We ran HSE06 on Sb substituting for Nb in Ba3Nb2S7 (space group I4/mmm) (1 in 4) and found that its N(E) within ~0.4 eV of EF is 0.261 states/eV per atom.